DFT results

| Formula | Theory | Result |
|---|---|---|
| Cl\|Si2\|H at +2% strain with 20×10¹² electrons per cm² | r2SCAN meta-GGA | electric-field-induced change in E_g 20 meV |
| Br\|Si3\|CN at +1% strain with 24×10¹² electrons per cm² | Our DFT code (LDA, rigid bands) | electric-field-induced change in E_g 19 meV; gate electrode voltage 1.35 V; capacitance-equivalent SiO₂ thickness 1.45 nm |
| H\|Si1Ge1\|H with 15×10¹² electrons per cm² | Our DFT code (LDA, rigid bands) | electric-field-induced change in E_g -20 meV; gate electrode voltage 2.04 V; capacitance-equivalent SiO₂ thickness 1.68 nm |
| H\|Si2Ge1Si2\|CH3 at −2.3% strain with 16.5×10¹² holes per cm² | VASP (PBE, rigid bands) | electric-field-induced change in E_g -33 meV |
| Br\|Ge2Si3\|H at +1% strain with 25×10¹² electrons per cm² | r2SCAN meta-GGA | electric-field-induced change in E_g 182 meV; capacitance-equivalent SiO₂ thickness 1.57 nm |
| Br\|Si4\|Cl with 12.5×10¹² holes per cm² | VASP (PBE, rigid bands) | electric-field-induced change in E_g -27 meV; gate electrode voltage -1.58 V; capacitance-equivalent SiO₂ thickness 1.53 nm |
| Br\|Si4\|Br at −1% strain with 5×10¹² holes per cm² | VASP (PBE, rigid bands) | electric-field-induced change in E_g -53 meV; gate electrode voltage -0.933 V; capacitance-equivalent SiO₂ thickness 1.62 nm |
| H/Ge4/H structure at 2.1E13 holes/cm² | Quantum ESPRESSO (PBE, charged gate) | electric-field-induced change in E_g -34 meV; gate electrode voltage -1.42 V |
| CH3\|Ge2\|Br at +2% strain with 25×10¹² electrons per cm² | VASP (PBE, rigid bands) | electric-field-induced change in E_g -17 meV; gate electrode voltage 3.47 V; capacitance-equivalent SiO₂ thickness 1.86 nm |
| Br\|Si4\|Cl with 20×10¹² holes per cm² | Quantum ESPRESSO (PBE, charged gate) | electric-field-induced change in E_g -26 meV; gate electrode voltage -2.01 V; capacitance-equivalent SiO₂ thickness 1.39 nm |
| H\|Si3\|Cl at −2.5% strain with 13×10¹² electrons per cm² | VASP (PBE, rigid bands) | electric-field-induced change in E_g -45 meV; gate electrode voltage 2.11 V; capacitance-equivalent SiO₂ thickness 1.72 nm |
| H/Si1Ge2/Cl under 1% tensile strain at a hole density of 1.25×10¹³ cm⁻² | VASP (PBE, rigid bands) | electric-field-induced change in E_g -85 meV |
| Br\|Si3\|H at −1.5% strain with 20×10¹² holes per cm² | r2SCAN meta-GGA | electric-field-induced change in E_g 28 meV |
| Cl\|Si4\|H with 5.5×10¹² electrons per cm² | r2SCAN meta-GGA | electric-field-induced change in E_g 10 meV |
| Br\|Ge1Si1\|CH3 at −3% strain with 3.3×10¹² electrons per cm² | VASP (PBE, rigid bands) | electric-field-induced change in E_g 76 meV; gate electrode voltage 0.440 V; capacitance-equivalent SiO₂ thickness 1.57 nm |
| H\|Si2\|H at +0.7% strain with 17×10¹² electrons per cm² | r2SCAN meta-GGA | electric-field-induced change in E_g -6 meV; gate electrode voltage 2.40 V; capacitance-equivalent SiO₂ thickness 1.66 nm |
| Br/Si3/H with an electron concentration of 1.2×10¹³ cm⁻² | r2SCAN meta-GGA | electric-field-induced change in E_g 31 meV; capacitance-equivalent SiO₂ thickness 1.46 nm |
| H\|Si2\|Br at −0.1% strain with 20×10¹² holes per cm² | VASP (PBE, rigid bands) | electric-field-induced change in E_g -41 meV; gate electrode voltage -1.60 V; capacitance-equivalent SiO₂ thickness 1.68 nm |
| H/Ge2/H film with a 2D electron concentration of 6×10¹² cm⁻² at a strain of +1% | Our DFT code (LDA, rigid bands) | electric-field-induced change in E_g -8 meV; gate electrode voltage 0.795 V; capacitance-equivalent SiO₂ thickness 2.22 nm |
| CN\|Ge2Si1Ge2Si1\|Cl at −3% strain with 8.3×10¹² electrons per cm² | Quantum ESPRESSO (PBE, charged gate) | electric-field-induced change in E_g -37 meV; gate electrode voltage -2.85 V; capacitance-equivalent SiO₂ thickness 1.85 nm |
| H\|Si3\|Br at −2.5% strain with 8×10¹² holes per cm² | Our DFT code (LDA, rigid bands) | electric-field-induced change in E_g -54 meV |
| H\|Si5\|H at +1.5% strain with 12×10¹² electrons per cm² | VASP (PBE, rigid bands) | electric-field-induced change in E_g -53 meV; gate electrode voltage 1.68 V; capacitance-equivalent SiO₂ thickness 1.84 nm |
| H\|Si2\|Cl at +1% strain with 16×10¹² holes per cm² | r2SCAN meta-GGA | electric-field-induced change in E_g -31 meV; gate electrode voltage -1.64 V; capacitance-equivalent SiO₂ thickness 1.73 nm |
| H\|Si3\|H at −0.7% strain with 6×10¹² electrons per cm² | VASP (PBE, rigid bands) | electric-field-induced change in E_g -14 meV; gate electrode voltage 1.42 V; capacitance-equivalent SiO₂ thickness 1.80 nm |